Computed values

At the rev-vdW-DF2 on r2SCAN+rVV10 geometries level, one N2 molecule in amorphous organosilicate dielectric (SiCOH) averaging 0.67 methyl groups per silicon atom (simulated as Si27C18O45H54) (single-cell bottleneck, center-to-nearest-atom distance 1.9 Å in the pristine glass, closest approach 2.29 Å between N and H) (remark: not checked against measurements; the glass is a bond-switching model) shows a barrier to permeation (highest point of the easiest path through the glass, relative to the free gas) of 0.59 eV and a barrier to diffusion (highest point of the easiest path through the glass, relative to the lowest site) of 0.73 eV.

At the B2GP-PLYP-D3(BJ)//ωB97X-D3(BJ) level, the gas-phase ion-pair formation e⁻ + Nb(NH2)3 → Nb(NH2)2⁺ + NH2⁻ + e⁻ (remark: not checked against measurements) shows a thermochemical threshold energy at 0 K of 9.56 eV.

According to r2SCAN ΔSCF on r2SCAN+rVV10 geometries, a surface F atom (bonded to Hf, and to Hf of the adsorbate; 0.3 Å below the adsorbate-free surface's top heavy atom) beside intact adsorbed Hf(NMe2)4 on F-terminated m-HfO2(-111) (18.3 F nm⁻²) (areal coverage of 0.76 per square nanometer) (remark: its lab check passed, but had no case like this; the surface is metastable, as it has a lower form; a bond of the surface opens) has a core-level F 1s binding energy (from the vacuum level of the adsorbate-free surface, calibrated to one measured line) of 692.42 eV.

According to DFT-r2SCAN, wurtzite GaN doped with 33.3% Y on the cation sites ((0001) film, εxx = εyy = -1%, single SQS cell (Ga32Y16N48)) (remark: not checked against measurements) has a lattice constant a of 3.371 Å and a lattice constant c of 5.371 Å.